Simulation summary

EAM (force field) gives ZrAuPb2 [P4/nmm] (remark: doubtful: it relaxed to a cell whose proportions differ from the given one's by over 8%) a lowest optical phonon at the zone centre (negative if imaginary) of 37.69 cm⁻¹.
LDA predicts that MnI2 (manganese diiodide) [P-3m1] (at 2 GPa) (remark: not the ground state) has a lowest optical phonon at the zone centre (negative if imaginary) of 77.68 cm⁻¹.
PBE predicts that K2Li2GeSe4 [Fddd] has a lowest optical phonon at the zone centre (negative if imaginary) of 20.28 cm⁻¹, a mean electronic relative permittivity of 5.325 and a long-wavelength refractive index (mean over directions) of 2.308.
PBEsol gives MgZnO2 [Pmmn] a lowest optical phonon at the zone centre (negative if imaginary) of 132.2 cm⁻¹ and a mean electronic relative permittivity of 4.100.